1. Ag3NbS4 in P-43m, #215, Nb_Ag: DD-RSH-CAM transition level above valence band (+1/0) 1.25 eV, transition level below conduction band (+1/0) 2.15 eV, transition level above valence band (0/-1) 2.85 eV, transition level below conduction band (0/-1) 0.55 eV